DFT results

- otherwise H-covered 4H-SiC(000-1) with bilayer steps, reaction SiCl2(g) + CH3* → CH2(SiHCl2)* (insertion in a surface bond) at a surface Si atom at a step's edge, a neighbouring Si bears H, 2.62 nm² cell: r2SCAN+rVV10 transition-state interatomic distance of the Si–C bond made in the reaction 2.19 Å, transition-state interatomic distance of the Si–H bond made in the reaction 1.50 Å, TS bond length of the C–H bond that is cleaved 1.62 Å, lower bound on the imaginary mode frequency at the first-order saddle point 1310 cm^-1